DFT results

crystal & symmetry & method & result \\
\hline
CrTmB4 & Pbam, No. 55 & DFT-r2SCAN & resistivity times mean free path along worst axis 336 ×10⁻¹⁶ Ω m² \\
Ti2RuZn & P4/mmm & DFT-r2SCAN & resistivity times mean free path along worst axis 23.2 ×10⁻¹⁶ Ω m² \\
Ir9RuCo2 & P4/mmm, No. 123 & DFT-r2SCAN & resistivity times mean free path along worst axis 13.1 ×10⁻¹⁶ Ω m² \\
Pt10LaBa & Pmmm, No. 47 & DFT-r2SCAN & resistivity times mean free path along worst axis 16.6 ×10⁻¹⁶ Ω m² \\
Ga2PdRu & P4/mmm, No. 123 & DFT-r2SCAN & resistivity times mean free path along worst axis 14.2 ×10⁻¹⁶ Ω m² \\
Cs3Pu2ZrSe6 & C2/m & r²SCAN+rVV10 & resistivity times mean free path along worst axis 389 ×10⁻¹⁶ Ω m²; spin polarisation of current 100 % \\
AlGaZn2Y4 & R-3m, No. 166 & DFT-r2SCAN & resistivity times mean free path along worst axis 23.4 ×10⁻¹⁶ Ω m² \\
Ba2Sn3Bi2 & C2/m & r²SCAN+rVV10 & resistivity times mean free path along worst axis 65.5 ×10⁻¹⁶ Ω m² \\